At the r2SCAN level, a Ga atom (neighbours O at 1.84, 1.86, 1.88 and 1.91 Å; nearest metal Ga at 3.17 Å; 4.32 Å from the defect) at an O vacancy (charge +1; the missing O was bonded to 2 In and 1 Ga; nearest metals In at 1.9 Å, In at 2.0 Å, Ga at 2.3 Å, Ga at 3.6 Å and Ga at 3.6 Å) in amorphous In-Ga mixed oxide with a molar In-to-Ga ratio of 1:1 (remark: not checked against measurements; a learned potential made the glass; this method's Ga and In couplings were 30 to 70% too small in two measured radicals; the isotropic part lacks core polarization; this form is never the stable one in HSE06) shows an isotropic hyperfine parameter for ⁶⁹Ga of 109 MHz, a principal ⁶⁹Ga hyperfine coupling constant of smallest magnitude of 106 MHz, an intermediate-magnitude principal value of the ⁶⁹Ga hyperfine tensor of 106 MHz and a gallium-69 principal hyperfine parameter A of largest magnitude of 116 MHz. At the LAK on r2SCAN geometries level, the metal with the most spin at an O vacancy holding one H (charge 0; with one electron trapped on metals) in amorphous In-Ga-Zn-O (In:Ga:Zn = 1:4:1) (remark: not checked against measurements; a learned potential made the glass; the isotropic part lacks core polarization; such forms are almost never the stable ones; most sites may ionize in a larger cell) shows an isotropic ⁶⁹Ga hyperfine coupling (mean over 7 sites where that is Ga) of 2499 MHz, an isotropic ⁶⁹Ga hyperfine coupling (lowest of 7 sites where that is Ga) of 1219 MHz, an isotropic ⁶⁹Ga hyperfine coupling (highest of 7 sites where that is Ga) of 4015 MHz, a scatter (1σ) of the isotropic ⁶⁹Ga hyperfine coupling (over 7 sites where that is Ga) of 877 MHz, an isotropic ⁶⁹Ga hyperfine coupling (mean over the 3 sites where it's bonded to 3 O) of 1814 MHz and an isotropic ⁶⁹Ga hyperfine coupling (mean over the 3 sites where it's bonded to 4 O) of 3148 MHz. At the LAK on r2SCAN geometries level, a Ga atom (neighbours O at 1.79, 1.83 and 1.93 Å; nearest metal Zn at 2.82 Å; 1.78 Å from the defect) with the most spin in its sphere at an O vacancy (charge +1; the missing O was bonded to 1 Ga and 2 Zn; nearest metals Ga at 1.8 Å, Zn at 1.8 Å, Zn at 1.8 Å, Zn at 3.1 Å and Zn at 3.4 Å) in amorphous Ga-Zn mixed oxide with a molar Ga-to-Zn ratio of 1:5 (remark: not checked against measurements; a learned potential made the glass; the isotropic part lacks core polarization; this form is never the stable one in HSE06) shows an isotropic hyperfine parameter for ⁶⁹Ga of 1033 MHz, a principal ⁶⁹Ga hyperfine coupling constant of smallest magnitude of 982 MHz, an intermediate-magnitude principal value of the ⁶⁹Ga hyperfine tensor of 985 MHz and a gallium-69 principal hyperfine parameter A of largest magnitude of 1132 MHz. At the LAK on r2SCAN geometries level, a Ga atom (neighbours O at 1.82, 1.87, 1.87 and 1.89 Å; nearest metal Ga at 2.82 Å; 2.04 Å from the defect) at an O vacancy (charge +1; the missing O was bonded to 3 Ga; nearest metals Ga at 1.9 Å, Ga at 2.0 Å, Ga at 2.2 Å, Ga at 3.1 Å and Ga at 3.3 Å) in Ga2O3 in the amorphous phase (remark: not checked against measurements; a learned potential made the glass; the isotropic part lacks core polarization; this form is never the stable one in HSE06) shows an isotropic hyperfine parameter for ⁶⁹Ga of 123 MHz, a principal ⁶⁹Ga hyperfine coupling constant of smallest magnitude of 114 MHz, an intermediate-magnitude principal value of the ⁶⁹Ga hyperfine tensor of 115 MHz and a gallium-69 principal hyperfine parameter A of largest magnitude of 141 MHz. At the LAK on r2SCAN geometries level, a Ga atom (neighbours O at 1.86, 1.90, 1.91 and 1.94 Å; nearest metal Zn at 2.94 Å; 2.05 Å from the defect) at an O vacancy (charge +1; the missing O was bonded to 2 In and 2 Ga; nearest metals In at 2.0 Å, Ga at 2.1 Å, Ga at 2.3 Å, In at 2.6 Å and Zn at 2.9 Å) in InGaZnO4 in the amorphous phase (remark: not checked against measurements; a learned potential made the glass; it may ionize in a larger cell; the isotropic part lacks core polarization; this form is never the stable one in HSE06) shows an isotropic hyperfine parameter for ⁶⁹Ga of 258 MHz, a principal ⁶⁹Ga hyperfine coupling constant of smallest magnitude of 232 MHz, an intermediate-magnitude principal value of the ⁶⁹Ga hyperfine tensor of 234 MHz and a gallium-69 principal hyperfine parameter A of largest magnitude of 309 MHz. According to HSE06 on r2SCAN geometries, a Ga atom (neighbours O at 1.84, 1.94, 1.95 and 1.97 Å; nearest metal Ga at 2.68 Å; 1.86 Å from the defect) at an O vacancy (charge +1; the missing O was bonded to 3 Ga; nearest metals Ga at 1.6 Å, Ga at 1.9 Å, Ga at 2.2 Å, In at 3.2 Å and Ga at 3.7 Å) in amorphous In-Ga oxide (In:Ga = 1:2) (remark: not checked against measurements; a learned potential made the glass; this method's Ga and In couplings were 30 to 70% too small in two measured radicals; the isotropic part lacks core polarization; this form is never the stable one in HSE06) has an isotropic hyperfine parameter for ⁶⁹Ga of 711 MHz, a principal ⁶⁹Ga hyperfine coupling constant of smallest magnitude of 672 MHz, an intermediate-magnitude principal value of the ⁶⁹Ga hyperfine tensor of 673 MHz and a gallium-69 principal hyperfine parameter A of largest magnitude of 788 MHz. According to HSE06 on r2SCAN geometries, a Ga atom (neighbours O at 1.78, 1.86 and 1.87 Å; nearest metal Ga at 2.88 Å; 1.71 Å from the defect) with the most spin in its sphere at an O vacancy (charge +1; the missing O was bonded to 2 Ga and 1 Zn; nearest metals Ga at 1.7 Å, Ga at 1.7 Å, Zn at 2.2 Å, Zn at 2.7 Å and Zn at 3.6 Å) in amorphous Ga-Zn mixed oxide with a molar Ga-to-Zn ratio of 1:2 (remark: not checked against measurements; a learned potential made the glass; this method's Ga and In couplings were 30 to 70% too small in two measured radicals; the isotropic part lacks core polarization; this form is never the stable one in HSE06) has an isotropic hyperfine parameter for ⁶⁹Ga of 860 MHz, a principal ⁶⁹Ga hyperfine coupling constant of smallest magnitude of 798 MHz, an intermediate-magnitude principal value of the ⁶⁹Ga hyperfine tensor of 803 MHz and a gallium-69 principal hyperfine parameter A of largest magnitude of 978 MHz. At the HSE06 on r2SCAN geometries level, a Ga atom (neighbours O at 1.85, 1.86, 1.87 and 1.91 Å; nearest metal Zn at 2.83 Å; 4.55 Å from the defect) at an O vacancy (charge +1; the missing O was bonded to 1 In, 1 Ga and 2 Zn; nearest metals Zn at 1.8 Å, Zn at 1.9 Å, Ga at 2.3 Å, In at 2.5 Å and Zn at 2.8 Å) in amorphous In-Ga-Zn oxide (In:Ga:Zn = 1:3:6) (remark: not checked against measurements; a learned potential made the glass; this method's Ga and In couplings were 30 to 70% too small in two measured radicals; the isotropic part lacks core polarization; this form is never the stable one in HSE06) shows an isotropic hyperfine parameter for ⁶⁹Ga of 40.9 MHz, a principal ⁶⁹Ga hyperfine coupling constant of smallest magnitude of 39.2 MHz, an intermediate-magnitude principal value of the ⁶⁹Ga hyperfine tensor of 39.5 MHz and a gallium-69 principal hyperfine parameter A of largest magnitude of 43.8 MHz. At the HSE06 on r2SCAN geometries level, a Ga atom (neighbours O at 1.86, 1.87, 1.91 and 2.11 Å; nearest metal Ga at 2.65 Å; 4.86 Å from the defect) at an O vacancy holding one H (charge 0; as H on metal; the missing O was bonded to 2 Ga and 2 Zn; nearest metals Zn at 1.7 Å, Ga at 2.1 Å, Zn at 2.4 Å, Ga at 2.5 Å and Ga at 3.5 Å) in amorphous Ga-Zn mixed oxide with a molar Ga-to-Zn ratio of 2:1 (remark: not checked against measurements; a learned potential made the glass; this method's Ga and In couplings were 30 to 70% too small in two measured radicals; the isotropic part lacks core polarization; this form is never the stable one in HSE06) shows an isotropic hyperfine parameter for ⁶⁹Ga of 864 MHz, a principal ⁶⁹Ga hyperfine coupling constant of smallest magnitude of 832 MHz, an intermediate-magnitude principal value of the ⁶⁹Ga hyperfine tensor of 841 MHz and a gallium-69 principal hyperfine parameter A of largest magnitude of 919 MHz. According to HSE06 on r2SCAN geometries, a Ga atom (neighbours O at 1.84, 1.85 and 1.89 Å; nearest metal Zn at 3.12 Å; 1.8 Å from the defect) with the most spin in its sphere at an O vacancy (charge +1; the missing O was bonded to 2 In, 1 Ga and 1 Zn; nearest metals Ga at 1.8 Å, Zn at 1.9 Å, In at 2.7 Å, In at 2.8 Å and Zn at 3.3 Å) in amorphous In-Ga-Zn-O (In:Ga:Zn = 2:1:2) (remark: not checked against measurements; a learned potential made the glass; this method's Ga and In couplings were 30 to 70% too small in two measured radicals; the isotropic part lacks core polarization; this form is never the stable one in HSE06) has an isotropic hyperfine parameter for ⁶⁹Ga of 953 MHz, a principal ⁶⁹Ga hyperfine coupling constant of smallest magnitude of 904 MHz, an intermediate-magnitude principal value of the ⁶⁹Ga hyperfine tensor of 905 MHz and a gallium-69 principal hyperfine parameter A of largest magnitude of 1051 MHz. According to r2SCAN, a Ga atom (neighbours O at 1.84, 1.89, 1.95, 2.01 and 2.02 Å; nearest metal Ga at 2.81 Å; 4.15 Å from the defect) at an O vacancy (charge +1; the missing O was bonded to 2 Ga and 2 Zn; nearest metals Ga at 1.8 Å, Zn at 2.0 Å, Zn at 2.2 Å, Ga at 2.3 Å and Ga at 3.2 Å) in amorphous Ga-Zn mixed oxide with a molar Ga-to-Zn ratio of 5:1 (remark: not checked against measurements; a learned potential made the glass; this method's Ga and In couplings were 30 to 70% too small in two measured radicals; the isotropic part lacks core polarization; this form is never the stable one in HSE06) has an isotropic hyperfine parameter for ⁶⁹Ga of 103 MHz, a principal ⁶⁹Ga hyperfine coupling constant of smallest magnitude of 99.0 MHz, an intermediate-magnitude principal value of the ⁶⁹Ga hyperfine tensor of 100 MHz and a gallium-69 principal hyperfine parameter A of largest magnitude of 110 MHz. At the r2SCAN level, a Ga atom (neighbours O at 1.81, 1.81, 1.86 and 1.92 Å; nearest metal Zn at 2.95 Å; 4.54 Å from the defect) at an O vacancy (charge +1; the missing O was bonded to 2 Ga and 1 Zn; nearest metals Ga at 1.7 Å, Ga at 1.9 Å, Zn at 2.6 Å, Zn at 2.8 Å and Ga at 3.3 Å) in amorphous Ga-Zn mixed oxide with a molar Ga-to-Zn ratio of 1:1 (remark: not checked against measurements; a learned potential made the glass; it may ionize in a larger cell; this method's Ga and In couplings were 30 to 70% too small in two measured radicals; the isotropic part lacks core polarization; this form is never the stable one in HSE06) shows an isotropic hyperfine parameter for ⁶⁹Ga of 95.0 MHz, a principal ⁶⁹Ga hyperfine coupling constant of smallest magnitude of 91.0 MHz, an intermediate-magnitude principal value of the ⁶⁹Ga hyperfine tensor of 92.0 MHz and a gallium-69 principal hyperfine parameter A of largest magnitude of 103 MHz. According to r2SCAN, a Ga atom (neighbours O at 1.86, 1.97 and 1.99 Å; nearest metal Zn at 3.16 Å; 1.67 Å from the defect) with the most spin in its sphere at an O vacancy (charge +1; the missing O was bonded to 3 Ga; nearest metals Ga at 1.7 Å, Ga at 2.7 Å, Ga at 3.2 Å, Zn at 3.3 Å and Zn at 3.4 Å) in amorphous In-Ga-Zn-O (In:Ga:Zn = 1:2:1) (remark: not checked against measurements; a learned potential made the glass; this method's Ga and In couplings were 30 to 70% too small in two measured radicals; the isotropic part lacks core polarization; this form is never the stable one in HSE06) has an isotropic hyperfine parameter for ⁶⁹Ga of 3813 MHz, a principal ⁶⁹Ga hyperfine coupling constant of smallest magnitude of 3743 MHz, an intermediate-magnitude principal value of the ⁶⁹Ga hyperfine tensor of 3745 MHz and a gallium-69 principal hyperfine parameter A of largest magnitude of 3951 MHz. According to r2SCAN, a Ga atom (neighbours O at 1.85, 1.89 and 1.92 Å; nearest metal Ga at 2.85 Å; 1.82 Å from the defect) with the most spin in its sphere at an O vacancy holding one H (charge 0; as H on metal; the missing O was bonded to 2 Ga and 1 Zn; nearest metals Ga at 1.7 Å, Ga at 1.8 Å, Zn at 2.0 Å, Ga at 3.5 Å and Zn at 3.6 Å) in amorphous In-Ga-Zn-O (In:Ga:Zn = 1:3:2) (remark: not checked against measurements; a learned potential made the glass; this method's Ga and In couplings were 30 to 70% too small in two measured radicals; the isotropic part lacks core polarization; this form is never the stable one in HSE06) has an isotropic hyperfine parameter for ⁶⁹Ga of 2904 MHz, a principal ⁶⁹Ga hyperfine coupling constant of smallest magnitude of 2822 MHz, an intermediate-magnitude principal value of the ⁶⁹Ga hyperfine tensor of 2823 MHz and a gallium-69 principal hyperfine parameter A of largest magnitude of 3067 MHz. At the LAK on r2SCAN geometries level, a Ga atom (neighbours O at 1.90, 1.92 and 1.92 Å; nearest metal Ga at 3.11 Å; 1.74 Å from the defect) with the most spin in its sphere at an O vacancy (charge +1; the missing O was bonded to 3 Ga; nearest metals Ga at 1.7 Å, Ga at 2.7 Å, Ga at 2.7 Å, Ga at 3.2 Å and Ga at 3.3 Å) in amorphous In-Ga mixed oxide with a molar In-to-Ga ratio of 1:5 (remark: not checked against measurements; a learned potential made the glass; the isotropic part lacks core polarization; this form is never the stable one in HSE06) shows an isotropic hyperfine parameter for ⁶⁹Ga of 4158 MHz, a principal ⁶⁹Ga hyperfine coupling constant of smallest magnitude of 4083 MHz, an intermediate-magnitude principal value of the ⁶⁹Ga hyperfine tensor of 4084 MHz and a gallium-69 principal hyperfine parameter A of largest magnitude of 4308 MHz. At the LAK on r2SCAN geometries level, a Ga atom (neighbours O at 1.78, 1.82, 1.87 and 2.03 Å; nearest metal Zn at 2.90 Å; 4.48 Å from the defect) at interstitial H (charge 0; as H on metal; nearest metals Zn at 1.6 Å, Zn at 2.1 Å, Zn at 2.8 Å, Zn at 3.2 Å and In at 3.3 Å) in amorphous In-Ga-Zn-O (In:Ga:Zn = 1:1:2) (remark: a learned potential made the glass; the structure isn't a minimum in HSE06; the isotropic part lacks core polarization; this form is never the stable one in HSE06) shows an isotropic hyperfine parameter for ⁶⁹Ga of 39.2 MHz, a principal ⁶⁹Ga hyperfine coupling constant of smallest magnitude of 33.5 MHz, an intermediate-magnitude principal value of the ⁶⁹Ga hyperfine tensor of 34.8 MHz and a gallium-69 principal hyperfine parameter A of largest magnitude of 49.2 MHz.